Simulation summary

1. inverse perovskite Ba3GeO (space group Pnma), (010) slab, top layer a half layer of Ba, then O, from the bulk band edges: r2SCAN+rVV10 electron affinity 1.46 eV
2. monazite-type YPO4, (001) slab, top layer O, then 2 O, from the bulk band edges: HSE06 electron affinity 1.44 eV
3. Cu5Sc5O13 (copper scandium oxide) (space group P1), (100) slab, top layer Cu, then O, from the bulk band edges: r2SCAN electron affinity 4.88 eV
4. BaNd2PtO5 (barium neodymium platinum oxide) (space group P4/mbm), (100) slab, top layer Nd, then 2 O, from the bulk band edges: r2SCAN (remark: The ionisation energy lies outside the usual range, so it may be wrong; 4f levels left out) electron affinity -1.43 eV